formula; space group; case; theory; result; experimental value
bismuth tellurium chloride; #129; -; r2SCAN+rVV10; net magnetic moment 0.00 μB/atom; -
M-fergusonite lutetium orthoniobate; -; -; DFT (r2SCAN); formation energy -3.43 eV/atom; -
Cs₃AgPt₂Te₄; #12; -; DFT (r2SCAN); net magnetic moment 0.00 μB/atom; -
calcium tetrahydroborate; #152; compare: structure; DFT (PBEsol); "volume in PBEsol 11.23 Å³ per atom; formation energy in PBEsol -0.349 eV per atom"; -
V₅Cr₂C₅; #12; -; DFT (r2SCAN); volume 10.0 Å³/atom; -
Ni₂GeCl₆; #58; -; r2SCAN+U+rVV10; calculated least direct gap 2.00 eV; -
RbNaLi₄Sb₂; #166; -; DFT (r2SCAN); energy above competing phases 22 meV/atom; -
defect chalcopyrite HgAl₂S₄; -; -; r2SCAN+rVV10; "density 4.07 g/cm³; energy above competing phases -17 meV/atom; cohesive energy 3.92 eV/atom"; density 4.08 g/cm³ (tetragonal, chalcopyrite type)
Cs₃FeS₃; #189; -; DFT (r2SCAN); net magnetic moment 0.00 μB/atom; -
ZrGe₂O₆; #162; -; DFT (PBE); formation energy -2.18 eV/atom; -
Li6Ni13Si6O32; P-1; -; r2SCAN+U; formation energy -1.90 eV/atom; -
CaMoF₅; #15; -; DFT (PBE); formation energy -2.94 eV/atom; -
NaSr₂MnH₆; #225; -; DFT (r2SCAN); "density 3.80 g/cm³; cohesive energy 2.62 eV/atom"; -
NiMn3Se4; Pmn21; -; DFT (r2SCAN); "density 4.71 g/cm³; cohesive energy 3.79 eV/atom"; -
Ag3AlO4; P-43n; -; DFT (r2SCAN); net magnetic moment 0.25 μB/atom; -
Li₁₇Mn₇SeO₂₅; #5; -; r2SCAN+U; "density 3.91 g/cm³; energy above competing phases 56 meV/atom"; -
CsTl₂SbF₆; #2; -; r2SCAN+rVV10; "density 6.40 g/cm³; energy above competing phases 39 meV/atom; cohesive energy 3.76 eV/atom"; -
LiTbMgHg₄; #38; -; DFT (r2SCAN); formation energy -0.40 eV/atom; -
LiZn₂BO₄; #121; -; DFT (r2SCAN); net magnetic moment 0.00 μB/atom; -
Ac₂InSe₄Br; #55; -; r2SCAN+rVV10; net magnetic moment 0.00 μB/atom; -
rubidium iodate; #160; -; derived from diffusion Monte Carlo on cohesion (with LDA's fixed nodes, against r2SCAN+rVV10); lowering of the cohesive energy by diffusion Monte Carlo 0.20 eV per atom; -
Cs₂RbLiS₂; #11; -; hybrid DFT (HSE06); calculated least direct gap 3.12 eV; -
Ca₂VTcO₆; #14; -; r2SCAN+U; "largest atomic moment 1.51 μB; magnetisation 0.00 T; lead of parallel spins over the best other order -59.1 meV per magnetic atom"; -
Cs2BeMn2Te4; P42/mcm; -; r2SCAN+rVV10; formation energy -0.86 eV/atom; -